Simulation summary

Calculations on a Zn atom (bonded to 4 O; 3.48 Å from the defect) at interstitial H (charge +1; as a hydroxyl; nearest metals Zn at 2.7 Å, Zn at 2.7 Å, Zn at 2.7 Å, Zn at 3.5 Å and In at 3.8 Å) in amorphous InGaZnO$_4$ with a low mass density of 5.24 g cm⁻³ with r2SCAN (remark: such values missed their lab check; a learned potential made the glass) yield a C_Q(⁶⁷Zn) of 28.0 MHz and an asymmetry parameter η of the electric field gradient tensor of 0.43.